Formula  System  Method  IAO partial charge of Ba [e]  Σq_IAO over the H₂PO₄ ligand [e]  Average net charge per water ligand from IAO population analysis [e]  q_IAO(most positive H) [e]
[Ba(H₂PO₄)(H₂O)₈]⁺(aq)  tricapped trigonal prismatic, singlet, ligand bound by 1 phosphoryl O, protonated at phosphoryl O ×2; ligand, in any protonation state: phosphate  ωB97M-V/SMD//B3LYP-D4 with no outer waters  1.82  -0.82  0.00  0.434